DFT results

initially bare amorphous HfO2, then modified (O replaced by 2 Cl: 0.8 per nm²), recoil ejection of HfCl from the surface, kick along the outward normal to the group HfCl as a whole with ligands that it shared with its neighbours, which has 5 Hf-O and 1 Cl-Hf bonds to the surface and whose Hf lies 1.50 Å below the highest atom, 1.19 nm² cell at 0 K, one trajectory after a recoil of 20.46 eV, the departing fragment being the kicked atoms with any ligands that hung on them, less any that have broken away by r2SCAN molecular dynamics (remark: a learned potential made the glass) → upward displacement of the departing fragment at t = 110.76 fs 3.52 Å, upward displacement of the departing fragment at t = 137.45 fs 4.03 Å, upward displacement of the departing fragment at t = 163.75 fs 4.51 Å, upward displacement of the departing fragment at t = 194.62 fs 5.01 Å, upward displacement of the departing fragment at t = 231.51 fs 5.50 Å, upward displacement of the departing fragment at t = 273.51 fs 6.01 Å